First-principles data

formula  symmetry  system  functional  result
Sc2Rh3Ga  P-3m1  -  r2SCAN  mean formation energy of a set of vacancies 1.51 eV
ZrMoN  P4/nmm  compare: mixture  PBEsol  V0 (PBEsol) 13.17 Å^3/atom; PBEsol formation energy -1.263 eV per atom
Rh₃ThB  Pm3̄m  -  r2SCAN  G 67 GPa; elastic modulus (E) 181 GPa
La2Zn2O5  Pnma  -  r2SCAN  net magnetic moment μ 0.00 μ_B/atom